Simulation summary

[PBE] W2MoSi6 (C222), Ta substitutional on Mo, 1 in 4 (remark: doubtful: it includes the strain energy of another functional's geometry): energy of substitution = 0.01 eV
[PBEsol] C15 CaAl2, Cd substitutional on Al, 1 in 32 (remark: doubtful): energy of substitution = 0.30 eV
[PBE] KBBF (KBe2BO3F2), Ge substitutional on B, 1 in 4: energy of substitution = 4.59 eV
[SevenNet-0+D3(BJ) (machine-learned potential)] Hf2ZrS2Se4 (Cm), As substitutional on Se (site 4 of 4), 1 in 12: energy of substitution = 1.67 eV
[LDA] CdSnSb2 (R3m), Ga substitutional on Sn, 1 in 7 (remark: doubtful: it includes the strain energy of another functional's geometry): energy of substitution = -0.20 eV
[PW91] B27 titanium monosilicide, Sn substitutional on Si, 1 in 16 (remark: doubtful: it includes the strain energy of another functional's geometry): energy of substitution = 1.96 eV
[PET-MAD-S 1.6 (machine-learned potential)] Ga3Al2P3As2 (Cm), S substituting for As (next to 3 Al and 1 Ga), 1 in 6: energy of substitution = -0.65 eV
[PET-OMat-S (machine-learned potential)] HfZr3Si4S4 (I4mm), N substitutional on S (next to 5 Zr), 1 in 8: energy of substitution = 1.82 eV